Simulation summary

| Compound | System | Functional | Remark | Result |
|---|---|---|---|---|
| MgZnO2 (Pmc21) with Hf on 3.12% of the Mg sites (6.6×10²⁰ cm⁻³) | ordered alloy, periodic array of neutral dopants, at the undoped r2SCAN lattice, no spin-orbit coupling | TASK on r²SCAN geometries | the same calculation in HSE06 missed its lab check; the Fermi level is uncertain | Fermi level position with respect to the valence band edge (EF − Ev) 4.660 eV; blue shift of the absorption edge 0.890 eV |
| F-43m ZnSe containing 6.9×10²⁰ cm⁻³ of Al_Zn defects (3.12% of Zn sites) | periodic neutral impurities, r2SCAN lattice of the undoped host, spin-orbit coupling neglected | HSE06 on r²SCAN geometries | this method missed its lab check; the sampled k-points may miss some valleys | Fermi level position with respect to the valence band edge (EF − Ev) 3.519 eV; blue shift of the absorption edge 1.269 eV; electron optical effective mass 0.369 m0; Drude plasma frequency 1.60 eV |
| β-Ga2O3 (C2/m) with substitutional Ta_Ga at a concentration of 1.6×10²¹ cm⁻³ (4.17% of Ga sites) | ordered neutral dopants, site CN = 6 (O neighbors), undoped-host lattice (r2SCAN), site sym. m, w/o SOC | HSE06 on r²SCAN geometries | this method missed its lab check | Fermi level position with respect to the valence band edge (EF − Ev) 5.495 eV; blue shift of the absorption edge 1.370 eV; electron optical effective mass 0.464 m0; Drude plasma frequency 2.17 eV |
| chlorine-doped c-SrTiO3 (Pm-3m) (Cl on 4.17% of O sites, 2.1×10²¹ Cl atoms per cm³) | periodic neutral impurities, r2SCAN lattice of the undoped host, spin-orbit coupling neglected | HSE06 on r²SCAN geometries | this method missed its lab check; forms that distort the whole host were lower; the Fermi level is uncertain | Fermi level position with respect to the valence band edge (EF − Ev) 3.589 eV |
| InSb (F-43m) with Se on 6.25% of the Sb sites (9.0×10²⁰ cm⁻³) | periodic array of neutral dopants, at the undoped r2SCAN+rVV10 lattice, no spin-orbit coupling | HSE06 on r²SCAN geometries | this method missed its lab check; the Fermi level is uncertain; the sampled k-points may miss some valleys | Fermi level position with respect to the valence band edge (EF − Ev) 1.314 eV; blue shift of the absorption edge 1.097 eV |
| anatase TiO2 (I41/amd) with Ta at 3.12% of the Ti positions and a dopant density of 9.1 × 10²⁰ /cm³ | periodic neutral impurities, r2SCAN lattice of the undoped host, spin-orbit coupling neglected | DFT (r2SCAN) | the same calculation in HSE06 missed its lab check | Fermi level position with respect to the valence band edge (EF − Ev) 2.934 eV; electron optical effective mass 0.879 m0; Drude plasma frequency 1.20 eV |
| chlorine-doped rutile GeO2 (P42/mnm), 1.04% O-site substitution, 7.5×10²⁰ cm⁻³ | periodic neutral impurities, r2SCAN lattice of the undoped host, spin-orbit coupling neglected | TASK on r²SCAN geometries | the same calculation in HSE06 missed its lab check | Fermi level position with respect to the valence band edge (EF − Ev) 4.168 eV; blue shift of the absorption edge 0.947 eV; electron optical effective mass 0.439 m0; Drude plasma frequency 1.53 eV |
| R3m InGaZnO4 with Sb substituted for 4% of the Zn atoms (4.9×10²⁰ cm⁻³) | crystal with separate Ga and Zn layers, neutral dopants in a periodic supercell, undoped r2SCAN lattice parameters, Cs site symmetry, without SOC | DFT (r2SCAN) | the same calculation in HSE06 missed its lab check | Fermi level position with respect to the valence band edge (EF − Ev) 2.634 eV; blue shift of the absorption edge 0.892 eV; electron optical effective mass 0.399 m0; Drude plasma frequency 1.30 eV |
| cubic BN (F-43m) with S on 1.56% of the N sites (1.3×10²¹ cm⁻³) | periodic array of neutral dopants, at the undoped r2SCAN lattice, no spin-orbit coupling | DFT (r2SCAN) | the same calculation in HSE06 missed its lab check | Fermi level position with respect to the valence band edge (EF − Ev) 5.307 eV; electron optical effective mass 0.429 m0; Drude plasma frequency 2.07 eV |
| Te-doped AlP (F-43m, 6.25% of P sites substituted, 1.5×10²¹ cm⁻³) | periodic neutral impurities, r2SCAN lattice of the undoped host, spin-orbit coupling neglected | LAK on r²SCAN geometries | the same calculation in HSE06 missed its lab check | Fermi level position with respect to the valence band edge (EF − Ev) 2.789 eV; electron optical effective mass 0.462 m0; Drude plasma frequency 2.13 eV |
| GaN (P63mc) with Hf on 2.78% of the Ga sites (1.2×10²¹ cm⁻³) | periodic array of neutral dopants, at the undoped r2SCAN lattice, no spin-orbit coupling | LAK on r²SCAN geometries | the same calculation in HSE06 missed its lab check | Fermi level position with respect to the valence band edge (EF − Ev) 4.026 eV; blue shift of the absorption edge 1.510 eV; electron optical effective mass 0.467 m0; Drude plasma frequency 1.90 eV |
| Ia-3 In2O3 containing 1.9×10²¹ Se atoms/cm³ in place of 6.25% of the In atoms | neutral impurity under periodic boundary conditions, site surrounded by 6 O, site-symmetry group 1, cell held at the undoped r2SCAN lattice, without spin-orbit coupling | TASK on r²SCAN geometries | the same calculation in HSE06 missed its lab check; another form is close in energy, and other methods may prefer it | Fermi level position with respect to the valence band edge (EF − Ev) 4.174 eV; blue shift of the absorption edge 1.539 eV; electron optical effective mass 0.527 m0; Drude plasma frequency 2.23 eV |
| Ge-doped GaSb (F-43m, 6.25% of Ga sites substituted, 1.1×10²¹ cm⁻³) | periodically arranged neutral impurities, cell dimensions from r2SCAN+rVV10 for the undoped crystal, no spin-orbit interaction | DFT (r2SCAN) | the same calculation in HSE06 missed its lab check; the Fermi level is uncertain; the sampled k-points may miss some valleys | Fermi level position with respect to the valence band edge (EF − Ev) 0.965 eV; blue shift of the absorption edge 0.514 eV |